## O vacancy near the o-Hf$_{0.5}$Zr$_{0.5}$O$_2$(100)/a-Al$_2$O$_3$ interface, 4.2 Å from interface 1 in a-Al$_2$O$_3$, coordinated by 3 Al
TASK results
remark: one site in one model; a metastable level in HSE06; the same calculation in HSE06 missed its lab check
defect charge transition energy (+1/0) above the valence band edge of orthorhombic Hf$_{0.5}$Zr$_{0.5}$O$_2$: 3.44 eV

## O interstitial near the o-Hf$_{0.5}$Zr$_{0.5}$O$_2$(100)/a-SiO$_2$ interface, depth of 1.0 Å in amorphous SiO$_2$ from interface 2, 1 O neighbor(s) in charge state +2, 1 Hf and 1 Si neighbor(s) in charge state -2
HISS results
remark: one site in one model; a metastable level in HSE06; includes a wider rearrangement of the stack; the defect moves or rebonds away from this site; its depth differs with its charge; the same calculation in HSE06 missed its lab check
defect charge transition energy (+2/+1) above the valence band edge of orthorhombic Hf$_{0.5}$Zr$_{0.5}$O$_2$: 3.03 eV
defect charge transition energy (0/-1) above the valence band edge of orthorhombic Hf$_{0.5}$Zr$_{0.5}$O$_2$: 3.13 eV
defect charge transition energy (-1/-2) above the valence band edge of orthorhombic Hf$_{0.5}$Zr$_{0.5}$O$_2$: 2.04 eV